OH-terminated monoclinic HfO2(-111) (2.3 terminal and 2.3 bridging OH nm⁻²), reaction Hf(NEtMe)4 → Hf(NEtMe)3* + NEtMe* (with further changes of bonds; Hf(NEtMe)4 = tetrakis(ethylmethylamido)hafnium), 1.31 nm² periodic slab model by optB88-vdW//r2SCAN+rVV10 (remark: not checked against measurements; other bonds change too) -> ΔE, separated reactants → adsorbed products, annealed surface -3.32 eV
bare (100) face of TiN, inhibitor layer of 1,3-diisopropylimidazol-2-ylidene (bound by IiPr → C9H15N2* + ½ H2), 1.78 nm² periodic slab model by RPBE//r2SCAN+rVV10 (remark: r2SCAN+rVV10 missed its lab check on layers' densities and losses; its electronic state is in doubt) -> differential adsorption reaction energy per molecule, 0 → 0.6 molecules/nm² (negative = exothermic) 0.47 eV
amorphous SiO2 with 4.1 OH per nm² after the reaction O-H* + Ru(EtCp)(NC4H4) → O-Ru(EtCp)* + pyrrole, H2 adsorbed, 1.45 nm² periodic slab model by optB88-vdW//r2SCAN+rVV10 (remark: not checked against measurements; one patch of a glass that a learned potential made; the precursor's own reaction is doubtful; the slab has a lower form) -> molecular adsorption energy (negative if bound) -0.35 eV
clean W(110), reaction Hf(NMe2)4 → C8H23HfN4* + H* (by C-H scission; Hf(NMe2)4 = tetrakis(dimethylamido)hafnium) at a full inhibitor layer of 1-octanethiol (bound by OctSH → C8H17S* + ½ H2; 6.1 per nm²), cell footprint 1.48 nm², gas pressure set to 10 Pa by transition-state theory on optB88-vdW//r2SCAN+rVV10 (remark: not checked against measurements; from a constrained structure, not a true saddle; with estimated vibrations) -> log10 of the surface reaction rate constant relative to the adsorbed state, k in s⁻¹, T = 250 °C -111.2
clean Ru(0001), reaction [C4H8S]H* + RuO4 → [C4H8S]ORuO2(OH)* at a full inhibitor layer of butanethiol (bound by BuSH → C4H9S* + ½ H2; 5.7 per nm²), cell footprint 1.57 nm², gas pressure set to 10 Pa by transition-state theory on r2SCAN+rVV10 (remark: not checked against measurements; each molecule is taken to wait as the bound ion; the adsorbed precursor is ionized, so this holds only at about one per cell; with estimated vibrations) -> log10 of the site-normalised net rate (s⁻¹) at 250 °C, parallel reactions not considered -2.3, log10 of the site-normalised net rate (s⁻¹) at 350 °C, parallel reactions not considered -1.8